[HSEsol] Pd3Mg2In (space group P-3m1) (remark: doubtful: it includes the strain energy of another functional's geometry): energy of mixing from PdIn and PdMg in the Pm-3m structure = -44.61 meV/atom